We ran optB88-vdW//r2SCAN+rVV10 on the reaction [C2H3O2]* + Ti(NMe2)4 → NMe2* + [C2H3O2]Ti(NMe2)3 (Ti(NMe2)4 = tetrakis(dimethylamido)titanium) at a full inhibitor layer of acetic acid (bound by AcOH + NH2* → C2H3O2* + NH3; 4.3 per nm²), less one molecule per cell, on amorphous Si3N4 with 4.3 NH2 and 4.3 NH per 100 Å² of surface (1.16 nm² surface unit cell) (remark: not checked against measurements; its edge-sharing tetrahedra may be unusually reactive; one patch of a glass that a learned potential made; the slab has a lower form) and found that its ΔE‡ relative to the separated reactants is 1.74 eV, its ΔE‡ (from the adsorbed state) is 2.82 eV, its energy of the adsorbed products relative to the separated reactants is -1.37 eV and its reaction energy including product desorption, relative to the separated reactants is -0.71 eV. We ran PBEsol + Landauer transport on the hcp Ru(0001) / 3.5 Si atoms per nm² / hcp Ru(0001) junction (listed from the bottom up, close-packed rows parallel) (remark: the same calculation in r2SCAN missed its lab check on sharp joins of pure metals; an idealized interface) and found that its resistance-area product is 0.456 fΩ m², its R̄ is 43.5 % and its Landauer conductance per unit cross-sectional area is 0.9542 ×10¹⁵ S/m². When Re_Ge in Ge is calculated with DD-RSH-CAM (remark: an unsure finite-size correction; spin-orbit coupling matters here, and is left out; less sure for a partly filled d or f shell; this method missed its lab check), the transition level ε(-/0) measured from the VBM is 0.06 eV and the transition level ε(-/0) measured down from the CBM is 0.65 eV. When the (O_i + H_i) complex in InGaZnO4 (P2/m, monoclinic) (Ga and Zn ordered in rows, charge -1, atom: O with 2 Ga at 1.80 to 1.99 Å and 2 Zn at 2.13 to 2.20 Å, 2.3 Å from the defect) is calculated with PBEsol ΔSCF on r2SCAN geometries (remark: such values missed their lab check), the O 1s binding energy shift with respect to the corresponding site in the pristine bulk is -1.19 eV and the O 1s core-level shift with respect to the site-averaged pristine bulk value is -0.93 eV. When the gas-phase dissociation Si(SiH3)F⁺ → Si(SiH3) + F⁺ is calculated with ωB97M-V//ωB97X-D3(BJ) (remark: not checked against measurements), the dissociation energy at 0 K is 15.27 eV. When F-decorated O vacancy near the interface of amorphous HfO2 on amorphous InGa3Zn2O8 (0.1 Å from interface 2 on the amorphous HfO2 side) is calculated with DFT-HSE06 (remark: one site in one model; the defect moves or rebonds away from this site; a lower structure may be missing; not checked against measurements), the EB, positive when bound, relative to interstitial F 4.0 Å deep in amorphous HfO2, EF = E_VBM of amorphous InGa3Zn2O8 is -2.05 eV, the fluorine binding energy with respect to interstitial F 4.0 Å into amorphous HfO2 (positive = bound), Fermi level in the middle of the amorphous InGa3Zn2O8 band gap is 0.17 eV and the E_bind (> 0 if bound) relative to interstitial F 4.0 Å into amorphous HfO2, EF at CBM (a-InGa3Zn2O8) is 0.17 eV. We ran ωB97M-V//r2SCAN+rVV10 on the reaction O-H* + MoO2Cl2 → O-MoO2Cl* + HCl at a full inhibitor layer of butanethiol (bound by BuSH + OH* → C4H9S* + H2O; 2.7 per nm²) on non-crystalline TiO2 with 4.1 surface OH groups per square nanometer (1.46 nm² surface unit cell) (remark: not checked against measurements; an unconfirmed saddle; one patch of a glass that a learned potential made) and found that its ΔE‡ relative to the separated reactants is -0.57 eV, its ΔE‡ (from the adsorbed state) is 0.80 eV and its change in transition-state energy due to the inhibitor (inhibited − uninhibited, most favorable site on each) is 0.21 eV. We ran transition-state theory on HSE06-D3(BJ)//r2SCAN+rVV10 on the reaction O-H* + MoCl5 → O-MoCl4* + HCl on non-crystalline HfO2 with 6.7 surface OH groups per square nanometer (1.19 nm² slab cell, gas phase at 10 Pa) (remark: not checked against measurements; one patch of a glass that a learned potential made; other bonds change too; with estimated vibrations) and found that its activation energy from the local Arrhenius slope for gaseous product desorption at 250 °C is 0.54 eV and its log10 k_des (k_des in s⁻¹) for the gaseous product at 250 °C is 11.5. When the gas-phase reaction PH2(OiPr) → PH2(OH) + propene is calculated with r2SCAN-D4//PBE0-D3(BJ) (remark: not checked against measurements), the 298 K reaction enthalpy is 76.6 kJ mol⁻¹. We ran r2SCAN+rVV10 on a W atom (in C5O5W; bonded to 5 C, and to 3 Cu of the surface) of reacted W(CO)6 (split into C5O5W (on Cu) and CO (on Cu)) on clean Cu(111) (θ = 1.14 nm⁻²) (remark: other products may be lower) and found that its length of the shortest tungsten–carbon bond is 1.99 angstrom, its longest W–C bond length is 2.06 angstrom, its shortest adsorbate–surface W–Cu distance is 2.74 angstrom, its W-Cu bond length to surface (max) is 2.76 angstrom and its z − z(top heavy atom of the adsorbate-free surface) is 2.4 angstrom. When CH3NC adsorbed on Co/Si-terminated CoSi(100) is calculated with RPBE//rev-vdW-DF2 (remark: the same calculation in rev-vdW-DF2 missed its lab check), the energy of formation from CH4(g), NH3(g) and H2(g) is 2.91 eV. When the dissociation of adsorbed OSiO into adsorbed SiO and O on the Al/Ni-terminated NiAl(110) surface is calculated with harmonic transition-state theory on rev-vdW-DF2 (remark: this method missed its lab check on barriers), the log10 k_fwd (s⁻¹) at 200 °C is 4.4, the log10 k_fwd (s⁻¹) at 300 °C is 5.9, the log10 k_fwd (s⁻¹) at 400 °C is 6.9 and the log10 of the reverse reaction rate per site in s⁻¹ at unit coverages and 300 °C is 11.6. We ran optB88-vdW//r2SCAN+rVV10 on the reaction MoO2Cl* + H2 → MoHO2* + HCl on amorphous WO3 with 4.1 OH per nm² (a model of tungsten's native oxide), carrying the product of O-H* + MoO2Cl2 → O-MoO2Cl* + HCl (1.46 nm² surface unit cell) (remark: not checked against measurements; a lower path may exist; one patch of a glass that a learned potential made; the precursor's own reaction is doubtful) and found that its ΔE‡ (from the adsorbed state) is 1.38 eV and its ΔE‡ relative to the separated reactants is 1.34 eV. We ran HSE06 + Boltzmann transport with a constant mean free path on cubic Laves phase Al2La (Fd-3m) (r2SCAN structure) (remark: the same calculation in r2SCAN missed its lab check) and found that its apparent carrier concentration from the magnitude of the mean Hall coefficient at 295 K is 1.59 ×10²² cm⁻³ and its Hall mobility at 295 K normalized to a 1 nm mean free path is 2.45 cm²/Vs. We ran RPBE//rev-vdW-DF2 on decomposition of adsorbed TiH(NH2)Cl to adsorbed TiHCl and adsorbed NH2 on N/Ti-terminated TiN(100) and found that its activation energy from the adsorbed reactant is 1.56 eV. When the step MoO2Br2* + Zn* → MoO2Br* + ZnBr* on Mo(110) with a preadsorbed Zn coverage of 14.3 nm⁻² (1.12 nm² surface supercell) is calculated with harmonic transition-state theory on RPBE//rev-vdW-DF2 (remark: the barrier may be too low, as DFT didn't follow the whole path; DFT didn't follow the whole path; may be too fast, as any rise to the separated fragments isn't counted), the log10 of the site-normalized forward rate constant in s⁻¹ at unit coverages, 200 °C is 12.2, the log10 of the site-normalized forward rate constant in s⁻¹ at unit coverages, 300 °C is 12.3 and the log10 of the site-normalized forward rate constant in s⁻¹ at unit coverages, 400 °C is 12.4.